Formula	Symmetry	System	Method	Remark	Result
C18H4Cl4As4S4	P-1	+1.5% uniaxial strain along [001]	PET-OMat-S+D3(BJ) (machine-learned potential)	-	volume 15.6 Å³ per atom
ScZr4TiSi4	P4/m	-	PET-OMat-S (machine-learned potential)	-	energy of formation -0.84 eV per atom
Ni4P2O9	Pnma	-	PBEsol	doubtful	volume 11.0 Å³ per atom
Ga4V2Sc	I4/mmm	at 8 GPa	r2SCAN	-	density of states within about 0.2 eV of the Fermi level 0.428 states/eV per atom
FeCaSb2O6	R3	-	HSE06	doubtful: the cell isn't fully relaxed	energy of formation -1.75 eV per atom
Ga2Rh2YMg	P-3m1	-	MACE-MPA-0 (machine-learned potential)	without LO-TO splitting	top optical phonon 270 cm⁻¹
MgSb4O8	P-1	-	r²SCANh	-	theoretical band gap 2.72 eV
monoclinic Y2O3	C2/m	-	r2SCAN	-	mean electron mass 1.13 electron masses
AlPt3Fe2	Cmmm	no spin	PBEsol	-	density of states within about 0.4 eV of the Fermi level 1.610 states/eV per atom
ordered Hf0.5Ti0.5Rh3	P4/mmm	+1.2% biaxial strain in the (001) plane	PET-MAD-S 1.6 (machine-learned potential)	-	volume 14.7 Å³ per atom
HgCdMgSe3	C222_1	on the lattice of MgCdHgS3	PET-MAD-S 1.6+D3(BJ) (machine-learned potential)	-	bulk modulus 57 GPa
ZnRu3Ta8	P4/mmm	-	PBEsol	-	elastic constant C33 323.1 GPa; elastic constant C44 104.1 GPa; Poisson's ratio (Hill average) 0.383
Pd2AgCu2In	P3m1	-	PBEsol	-	volume 14.9 Å³ per atom
AgNaTe	Cmme	-	TASK	doubtful	mean electron mass 0.36 electron masses
PdFe5Pt2	Imm2	-	SevenNet-0 (machine-learned potential)	-	bulk modulus 208 GPa
SrMnP	P4/nmm	-	PBEsol	-	lattice constant a 3.745 Å; lattice constant c 9.189 Å; density 4.471 g/cm³; mean distance to the nearest neighbour 2.529 Å; shortest distance from Sr to its first shell of neighbours 3.043 Å; longest distance from Sr to its first shell of neighbours 3.356 Å